r2SCAN+rVV10 predicts that tetragonal CaMoO4(001) on an orthorhombic Sb2S3(100) substrate has an interface separation energy of 0.260 J/m², a closest atomic contact across the interface of 2.69 Å and an interface dipole potential of 0.192 eV.